DFT results

PBEsol predicts that tetragonal HfO$_{2}$ (hafnium oxide) (space group P4$_{2}$/nmc, no. 137) (remark: doubtful) has a mean distance to the nearest neighbour of 2.057 Å and a mean distance from the Hf site to its 4 nearest neighbours of 2.057 Å.
PBE gives HfZr4N5 (space group R-3m) (-1.5% uniaxial strain along [0001]) a lattice constant a of 3.252 Å, a lattice constant c of 39.22 Å, a density of 8.505 g/cm³, a mean distance to the nearest neighbour of 2.278 Å, a shortest distance from Hf to its first shell of neighbours of 2.256 Å and a longest distance from Hf to its first shell of neighbours of 2.256 Å.